We ran transition-state theory on rev-vdW-DF2//r2SCAN+rVV10 on the reaction pyridine → C5H5N(H)* (in which the surface's O-H bond parts, with what it took from the surface in brackets) on amorphous Ta2O5 with 4.7 OH per nm² (1.27 nm² cell, gas at 10 Pa) (remark: this method missed its lab check on sticking probabilities; from a constrained structure, not a true saddle; one patch of a glass that a learned potential made; the product can fall back, so it assumes a further step that takes 1 s; the product isn't quite the equation's; the slab has a lower form; with estimated vibrations) and found that its log10 of the net rate per site in s⁻¹, ignoring competing reactions (150 °C) is -2.3, its log10 of the net rate per site in s⁻¹, ignoring competing reactions (250 °C) is -3.2, its log10 of the net rate per site in s⁻¹, ignoring competing reactions (350 °C) is -4.8 and its log10 of the net rate per site in s⁻¹, ignoring competing reactions (450 °C) is -6.0.

When the reaction TiCpCl2* → TiCl2* + (Cp)* on Si-terminated C54-TiSi2(111) is calculated with r2SCAN+rVV10//rev-vdW-DF2 (remark: this method puts whole depositions too far uphill; the surface itself rearranges), the reaction energy (each species adsorbed separately) is 0.56 eV.

We ran hybrid DFT (HSE06) on a pair made of a substitutional boron atom and iron in an interstitial position in silicon-I (charge 0, spin 3/2, about C3v symmetry, nucleus: Si with 4 Si at 2.35 to 2.36 Å, 4.54 Å from the atom with the most spin, mean of 3 alike) (remark: the isotropic part lacks core polarization) and found that its isotropic ²⁹Si hyperfine coupling a is -2.49 MHz and its axial ²⁹Si hyperfine coupling b (A∥ = a + 2b) is -0.30 MHz.

We ran transition-state theory on r2SCAN+rVV10 (no better than guessing on published processes) on the initial uptake of tricarbonyl(cycloheptatriene)molybdenum after the inhibitor butanal (100 Pa; a layer with a one-molecule gap in each cell wherever it stays) on pristine TiN(100) against an amorphous SiO2 surface carrying 4.1 OH groups per nm² (precursor partial pressure 10 Pa) (remark: this method missed its lab check on sticking probabilities; first steps on ideal surfaces, not a film's selectivity; one patch of a glass that a learned potential made; the limits are for a further step that takes 1 s or no time; the slab has a lower form; this approach missed its lab check on selectivity; uptake on SiO2 may be too low; uptake on TiN(100) is rough) and found that its lower limit of log10 of the uptake rate on TiN(100) over that on SiO2 (250 °C) is -12.6, its lower limit of log10 of the uptake rate on TiN(100) over that on SiO2 (350 °C) is -10.6, its upper limit of log10 of the uptake rate on TiN(100) over that on SiO2 (250 °C) is -9.9 and its upper limit of log10 of the uptake rate on TiN(100) over that on SiO2 (350 °C) is -6.2.

When a free-standing 1.1 nm thick (111) film of TiN (space group Fm-3m) (9 atomic layers, both faces Ti-terminated) is calculated with RPBE on rescaled r2SCAN geometries, the largest atomic magnetic moment is 0.50 μB, the lowest atomic magnetic moment (negative if opposed to the largest) is -0.09 μB and the net sum of the atomic magnetic moments (per 9-atom cell) is 0.99 μB.

When the reaction Ti(CH3)Cl3(g) + 5/2 [AlCl3]2(g) + 15/2 H2(g) → Al3Ti(s) + Al(CH3)Cl2(g) + AlCl(g) + 15 HCl(g) is calculated with ωB97M(2) with measured sublimation enthalpies and rev-vdW-DF2's formation energy of the solid (remark: the same calculation in ωB97M-V missed its lab check), the reaction enthalpy at 298 K is 18.32 eV.

We ran DFT (PBEsol) on Ti substituting for Co at the coincidence interface of Si-terminated CoSi2(111) with β-Si3N4(0001) (1 solute per 0.49 nm², 4:1 surface unit cell match, twist angle 0°, Si3N4 strain -1.2% and -1.2%) (remark: not checked against measurements; an idealized interface, with no sites tried inside the Si3N4) and found that its segregation energy from a substitutional site in bulk CoSi2 (negative if bound) (most stable site) is -0.42 eV.

When a Zn atom (bonded to 4 O; 2.39 Å from the defect) at interstitial H (charge +1; as a hydroxyl; nearest metals Ga at 2.3 Å, Zn at 2.4 Å, Zn at 2.7 Å, Zn at 2.7 Å and Ga at 3.2 Å) in a-In–Ga–Zn–O with cation ratio In:Ga:Zn = 1:3:2 is calculated with LAK on r2SCAN geometries (remark: such values missed their lab check; a learned potential made the glass), the quadrupole coupling C_Q of ⁶⁷Zn is 21.6 MHz.

When the gas-phase DEA reaction WF3Cl + e⁻ → WF3 + Cl⁻ is calculated with r2SCAN-D4//ωB97X-D3(BJ) (remark: not checked against measurements; a ground state's spin is unsure), the thermochemical threshold energy at 0 K is 0.45 eV.

We ran PBE0-D3(BJ)/SMD//B3LYP-D4 with no outer waters on the aqueous equilibrium [Cu(H2O)6]²⁺ + HPO4²⁻ ⇌ [Cu(HPO4)(H2O)4] + 2 H2O (ligand, in any protonation state: phosphate) (remark: the same calculation in ωB97M-V/SMD missed its lab check; the method's mean absolute error on like measurements is 8.8 log units) and found that its log10 of the binding constant at 25 °C is 17.8.

We ran r2SCAN+rVV10//rev-vdW-DF2 on the surface reaction WF(ads) → W(ads) + F(ads) on Si-terminated t-WSi2(112), t = tetragonal (remark: the same calculation in rev-vdW-DF2 missed its lab check) and found that its activation barrier from the adsorbed reactant is 1.09 eV.

We ran DFT (r2SCAN) on diffusion of the Al vacancy along the Σ7 (321)[-111] symmetric tilt grain boundary in CsCl-type NiAl (remark: not checked against measurements) and found that its segregation energy from the same defect in bulk NiAl (negative if bound) is -0.51 eV.

We ran ωB97M-V/SMD//B3LYP-D4 with 12 explicit outer waters on Cl⁻ binding to [FeCl2(H2O)4]⁺ in water (giving [FeCl3(H2O)3] + H2O) (remark: this method missed its lab check; the method's mean absolute error on like measurements is 1.8 log units) and found that its log10 of the binding constant at 25 °C is 2.1 and its standard Gibbs energy of reaction at 25 °C is -12.0 kJ/mol.

We ran B2GP-PLYP-D3(BJ)//ωB97X-D3(BJ) on the gas-phase dissociative electron attachment e⁻ + PCl2(NEt2) → PCl(NEt2)⁻ + Cl (remark: not checked against measurements) and found that its thermochemical threshold energy at 0 K is 2.25 eV.

We ran r2SCAN+rVV10 on a single Ru adatom on monolayer MoS2 under 3% of biaxial tension and found that its distance to the nearest S atom (at its lowest site) is 2.27 Å, its height above the clean surface's outermost atom (at its lowest site) is 1.18 Å, its Bader charge (at its lowest site) is 0.43 e and its magnitude of its Hirshfeld spin moment (at its lowest site) is 1.35 μB.

When substitutional nickel on the nitrogen site in TiTaN2 (space group No. 141) (ordered alloy) is calculated with DFT (r2SCAN), the Bader charge of Ni is -1.52 e, the magnetic moment of Ni is 0.0 μB, the relaxation volume is 9.1 Å³, the shortest Ni-Ti distance is 2.21 Å and the shortest Ni-Ta distance is 2.29 Å.

We ran detailed balance with unit sticking on optB88-vdW//rev-vdW-DF2 on surface-bound CH3 on aluminum-terminated θ-CuAl2(001) (remark: the same calculation in rev-vdW-DF2 missed its lab check on binding energies) and found that its log10 of the desorption rate constant in s⁻¹ (200 °C) is -7.8, its log10 of the desorption rate constant in s⁻¹ (300 °C) is -3.8 and its log10 of the desorption rate constant in s⁻¹ (400 °C) is -1.0.

We ran r2SCAN with semicore states on a Zn atom (bonded to 5 O at 1.98 to 2.34 Å) in a-InGaZnO4 cooled at a rate of 270 × 10¹² K/s (pristine, quenched model 5) (remark: such values missed their lab check; a learned potential made the glass) and found that its quadrupole coupling C_Q of ⁶⁷Zn is -24.0 MHz.

When an O atom (bonded to 3 Ga; 2.67 Å from the defect) at an O vacancy holding one H (charge +1; as H on metal; the missing O was bonded to 3 Ga; nearest metals Ga at 1.8 Å, Ga at 1.8 Å, Ga at 2.6 Å, Ga at 3.1 Å and Ga at 3.4 Å) in Ga2O3 (amorphous) is calculated with DFT (r2SCAN) (remark: such values missed their lab check; a learned potential made the glass), the quadrupole coupling C_Q of ¹⁷O is 5.70 MHz and the field-gradient asymmetry η is 0.51.

We ran ωB97M-V without VV10//ωB97X-D3(BJ) on gaseous TaCl4(OPh) (name: tetrachloro(phenoxo)tantalum) and found that its dipole moment is 3.72 D.

When Mg,W-codoped polar orthorhombic Hf0.5Zr0.5O2 (Pca2₁) with 3.12% Mg and 3.12% W on the cation sites (fully relaxed, single Hf15Zr15MgWO64 SQS) is calculated with DFT (LDA) (remark: not checked against measurements), the Hill bulk modulus is 222 GPa and the Hill shear modulus is 111 GPa.

When the etch step (*O)2SiF2 + HCOOH(g) → (*O)SiF2(OCHO) + *OH (HCOOH breaking the Si-O back bond) on α-quartz SiO2(0001) with 9.7 Q2 silanols (OH groups) per nm² (1.44 nm² slab cell) is calculated with ωB97M-V//r2SCAN+rVV10 with a CCSD(T) cluster correction (remark: not checked against measurements), the adsorption energy before reaction (negative if bound) is -0.70 eV and the reaction energy (from the separated reactants to the product) is 0.65 eV.

When the ionizing collision of an electron with a free ReBr molecule yielding Re + Br⁺ + 2e is calculated with B2GP-PLYP-D3(BJ)//ωB97X-D3(BJ) (remark: not checked against measurements; includes a large, rough spin-orbit shift; a ground state's spin is unsure), the thermochemical threshold energy at 0 K is 14.19 eV.

We ran DFT (r2SCAN) on interstitial Li in CoSi2 (space group Fm-3m) (remark: not checked against measurements) and found that its solution energy (against bulk Li) is -0.16 eV.